Calculated properties

Q: What does GGA-PBE give for a neutral S vacancy in a sheet of GaS (36-atom cell, S-rich) (remark: doubtful: it includes the strain energy of another functional's geometry)?
A: The formation energy is 2.64 eV.

Task: estimate the GGA-PBE result for a neutral Pt antisite on the Ni site (PtNi) (next to 1 Co, 4 Fe and 7 Pt) in monoclinic Fe3CoPt5Ni3 (space group No. 10) (24-atom host supercell, chemical potentials taken from the elemental phases).
Answer: formation energy 0.15 eV

Q: What does PET-OMAD-S (machine-learned potential) give for a neutral C interstitial in HfZrCN (space group R3m) (28-atom cell, from the pure elements)?
A: The formation energy is 4.25 eV.

Task: estimate the GGA-PBE result for a neutral As antisite on the In site (AsIn) in rhombohedral ordered Al0.25In0.75Sb0.25As0.75 (space group No. 160) (32-atom host supercell, chemical potentials taken from the elemental phases) (remark: doubtful: it includes the strain energy of another functional's geometry).
Answer: formation energy 1.31 eV